bcc Mo Σ5 (310)[001] symmetrical tilt grain boundary with Na impurity, replacing the most tightly squeezed molybdenum atom, one solute atom for every 0.78 nm² by r²SCAN (remark: this method missed its lab check) → segregation energy from substitutional solution in bulk molybdenum (negative when the solute is bound) 0.05 eV
diamond cubic Si, Al interstitial, defect charge +2, spin moment 1 μB, phonon-electron scattering not included by r2SCAN + T-matrix and Boltzmann transport (remark: this method missed its lab check on dopants that give free carriers; leaves out scattering by the defect's spin or reorientation) → κph (T = 300 K, n_def = 1 × 10¹⁷ cm⁻³) 165 W/mK, kL (300 K, defect conc. 1e18 cm⁻³) 163 W/mK, lattice thermal conductivity at 300 K for a defect concentration of 1 × 10¹⁹ cm⁻³ 153 W/mK, kph (300 K, defect conc. 1e20 cm⁻³) 109 W/mK, phonon thermal conductivity at 300 K and a defect density of 1 × 10²¹ cm⁻³ 54.6 W/mK
W/o-ZrO2/W stack in short circuit ((001)-oriented Pca2_1 film, (110)-oriented metal), 8 cation planes thick, bcc W strained to fit the film, abrupt single-domain model, polarization counted from cubic fluorite, with 1/2 N added for each outermost cation at its top interface, polarized toward the top interface, at the interface that the polarization points toward by r2SCAN+rVV10 (remark: not checked against measurements; the film reconstructed here) → signed distance from the film's outermost cation plane to its outermost oxygen atom (outward positive) 1.29 Å
alpha-quartz SiO2 (space group P3221), Ga on Si's site next to Mg on Si's site, charge -1, atom: Ga with 4 O at 1.77 to 1.97 Å, part of the defect by PBEsol ΔSCF on r2SCAN geometries (remark: such values missed their lab check, which had only other elements) → Ga 2p BE shift referenced to the gallium-on-silicon defect with charge -1 0.82 eV
Hf(NEtMe)4 adsorbed on hydroxylated wurtzite ZnO(0001), with 5.6 bridging OH per nm², adsorbed as the whole molecule, 0.69 per square nanometre by r2SCAN+rVV10 (remark: the slab has an unscreened polarization field; a bond of the surface opens) → shortest Hf(adsorbate)-O(surface) bond length 2.20 Å, shortest N(adsorbate)-Zn(surface) bond length 2.04 Å, largest change in d(Hf–N) from the free to the adsorbed molecule 0.332 Å, largest change in d(C–N) from the free to the adsorbed molecule 0.020 Å, largest change in d(C–H) from the free to the adsorbed molecule 0.018 Å
Al7BN8 (space group Cm), interstitial Si, an ordered alloy by r2SCAN with HSE06 band edges (remark: a lower state may be missing; the guest may have taken a host atom's site; an unsure finite-size correction) → no-phonon line energy for electron trapping by the defect in charge state +4 2.56 eV, lattice relaxation energy for electron capture by the +4 charge state 0.94 eV, mean phonon energy Eph for capture of an electron by the +4 charge state 82 meV, lower-bound Huang-Rhys factor for capture of an electron by the defect with charge +4 11.5, classical barrier for electron capture by multiphonon emission at a center of charge +4 0.70 eV, luminescence band width at 300 K for capture of an electron by the defect with charge +4 0.68 eV
amorphous Ga-Zn oxide (Ga:Zn = 5:1), O atom (bonded to 2 Ga; 3.20 Å from the defect) at an O vacancy with one H 2.9 Å away (charge -1; as H on metal; the missing O was bonded to 3 Ga; the metals nearest to the vacant site are Ga at 1.5 Å, Ga at 1.6 Å, Ga at 2.1 Å, Ga at 3.1 Å and Ga at 3.5 Å) by r²SCAN (remark: not checked against measurements; a learned potential made the glass; metals trap two of the electrons; without the cell's charged background, about 0.2 eV higher per unit of positive charge; with the core hole its sign may differ) → initial-state O 1s core-level shift (CLS) from the mean O binding energy in the defect-free film -0.80 eV, initial-state chemical shift of the O 1s XPS binding energy from the same atom's defect-free value -0.19 eV
SiHBr adsorbed on Si-terminated Mo5Si3(110) by rev-vdW-DF2 → Bader net charge Q_ads -0.20 e, work function shift on adsorption at 1 adsorbate per 1.01 nm² 0.36 eV, highest harmonic vibrational frequency of the adsorbate 2089 1/cm
hydroxyl-covered monoclinic HfO2(001) with 7.6 bridged OH groups per nm², band of the bend of OH bonded to two Hf (the higher in wavenumber of 2 such; one mode per cell) at the reacting site before the step O-H* + O-MoO2Cl* → (O)2MoO2* + HCl (earlier: MoO2Cl2 binds at O-H and loses Cl as HCl), 1.1 nm² per periodic cell by GGA-PBEsol (remark: such values missed their lab check in r2SCAN+rVV10) → band position (harmonic approximation) 1241 1/cm
protonolysis reaction RhCl(CO)2 + CH3C(O)OH → Rh(CH3C(O)O)(CO)2 + HCl in the gas phase by transition-state theory with Eckart tunneling on ωB97M-V//ωB97X-D3(BJ) (remark: this method missed its lab check on rates; overstated, as the saddle lies below the reactants) → log₁₀ reaction probability per collision (100 °C, high-pressure limit) -2.6, log₁₀ reaction probability per collision (200 °C, high-pressure limit) -3.3, log₁₀ reaction probability per collision (300 °C, high-pressure limit) -3.8, log₁₀ reaction probability per collision (400 °C, high-pressure limit) -4.1
Al3InP4 (space group P-43m), Gd substitutional on In, ordered structure, atoms exchanged with the bulk elements by rev-vdW-DF2 with HSE06 band edges (remark: the guest's 4f shell is frozen; not checked against measurements) → formation energy with the Fermi level at midgap -0.60 eV, lowest-formation-energy charge state at midgap 0.00 e
reaction AlCpI* → Al(Cp)* + I* on Al/Cu-terminated η2-CuAl(001) (axes b < c < a) by r2SCAN+rVV10//rev-vdW-DF2 (remark: this method puts whole depositions too far uphill; an adsorbate has partly split) → reaction energy at infinite separation of the adsorbed species 0.26 eV